1. otherwise H-passivated (110) surface of Si, band of the antisymmetric deformation of SiH3 bonded to Ge (2 modes per cell) at the reacting site before the step SiH3* → SiH* + H2(g) (at two bonded surface atoms (Ge-SiH3 and Ge-H)), cell area 1.3 nm²: r²SCAN+rVV10 (remark: not checked against measurements) IR intensity per cell from the dynamic dipole normal to the surface 3.1 km/mol
2. O vacancy with 2 N in place of 2 O beside it near the interface of amorphous SiO₂ on amorphous InGaZnO₄, 3.3 Å from interface 1 on the amorphous InGaZnO₄ side: TASK (remark: one site in one model; a metastable level in HSE06; the glass itself may hold the carrier; includes a wider rearrangement of the stack; the same calculation in HSE06 missed its lab check) (+3/+2) charge transition level above the a-InGaZnO₄ VBM 2.21 eV, (+2/+1) charge transition level above the a-InGaZnO₄ VBM 0.54 eV
3. HfS₂ monolayer on a polar single-layer CuBiP₂S₆ substrate, cells: √3×√3 on 1×1, rotation: 30°, strained to fit: polar layer, its dipole: toward HfS₂, its contact side: with Cu: r²SCAN+rVV10 (remark: not checked against measurements) valence band maximum relative to the vacuum above (at 0.47 of the way from Γ to M in the supercell's folded zone) -6.071 eV, contribution of layer 1 from the bottom to the valence band maximum 99 %, contribution of layer 2 from the bottom to the valence band maximum 1 %, EC − E_vac,top at M (supercell folded Brillouin zone) -5.124 eV, layer-projected weight of the conduction band minimum (CBM) on layer 1 from the bottom 1 %, layer-projected weight of the conduction band minimum (CBM) on layer 2 from the bottom 99 %
4. (101) surface of α-cristobalite SiO₂ with 4.9 Q³ silanols per nm², reaction O-H* + GeH4 → O-GeH3* + H2 (first ligand exchange), 1.63 nm² supercell: r²SCAN+rVV10 post-reaction bond distance R(Ge-O) of the newly formed bond 1.80 Å
5. GaP, Ga_P defect, charge 0, spin 1, about C3v symmetry, nucleus: P with 4 Ga at 2.36 Å, 7.72 Å from the atom with the most spin, mean of 6 alike: PBEsol on HSE06 geometries (remark: the ground state is unsure; the isotropic part lacks core polarization; in a test radical the isotropic part was over 25% off the all-electron value) A_iso(³¹P) 8.61 MHz, ³¹P anisotropic hyperfine coupling constant b (A∥ = a + 2b) 4.23 MHz
6. elementary step CH₃CH₂I* → CH₃CHI* + H* on F-covered Ru(0001) with 11.8 preadsorbed F atoms per nm², surface cell area 1.02 nm²: r²SCAN+rVV10//rev-vdW-DF2 (remark: not checked against measurements) energy of reaction with all species adsorbed separately 1.49 eV
7. gas-phase ligand exchange W((CH3)3CN)2(N(CH3)2)2 + BH3 → WH((CH3)3CN)2(N(CH3)2) + BH2N(CH3)2: PBE0-D3(BJ)//ωB97X-D3(BJ) (remark: not checked against measurements) ΔH of reaction at 298 K -105.0 kJ/mol
8. polar orthorhombic (Pca21) ZrO2 with N on 3.12% of the anion sites and F on 3.12% of the anion sites, stress-free, Zr32O60N2F2 cell, uniform polarization reversal through the tetragonal structure: r²SCAN+rVV10 V‡ per cation site 34.06 Å^3, calculated electronic band gap (at the transition state) 4.23 eV
9. Pd_2 on W(110)-(2×1)-O (0.5 ML, threefold hollow sites), best structure from the search, no reaction with the substrate: r²SCAN+rVV10 (remark: this method missed its lab check; this method wrongly makes the bulk metal magnetic) E_f/atom, referenced to the bulk metal 0.15 eV
10. monoclinic HfO₂ (space group P2₁/c), Y_Hf–F_O center, charge +1, spin 1/2, on the O site with 3 Hf at a mean 2.08 Å, about C1 symmetry, nucleus: Y with 6 O at 2.15 to 2.40 Å and 1 F at 2.23 Å, part of the defect, 2.4 Å from the atom with the most spin: r²SCAN on HSE06 geometries (remark: the isotropic part lacks core polarization) A_iso(⁸⁹Y) 1.32 MHz, Y-89 axial HFCC b (A∥ = a_iso + 2b) -0.91 MHz
11. ZnO (wurtzite), Li content 16.7% and In content 16.7% of cation sites, zero stress, single Zn₃₂Li₈In₈O₄₈ SQS, homogeneous polarization switching via the nonpolar h-BN-like phase: r²SCAN (remark: the same calculation in r2SCAN+rVV10 missed its lab check; real films switch at far lower fields) intrinsic coercive field for forward switching, from the steepest slope of the energy path 8.4 MV/cm, homogeneous-switching coercive field from the path's steepest slope, backward 7.4 MV/cm
12. NH₂/NH-terminated β-Si₃N₄(0001) (6.0 NH₂/nm², 6.0 NH/nm²), etch step (*N)2GeF2 + HF(g) + H2O(g) → (*N)GeF3···*NH + H2O(g) (HF adding across the Ge-N back bond, with H2O as the proton's relay; once the site has reacted with 1 HF; Ge in place of the reacting Si atom; the site also has a dative bond to *NH2), 1.50 nm² surface cell: r²SCAN+rVV10 (remark: this method missed its lab check on barriers; a higher saddle may lie on the way) reaction barrier measured from the adsorbed initial state 0.96 eV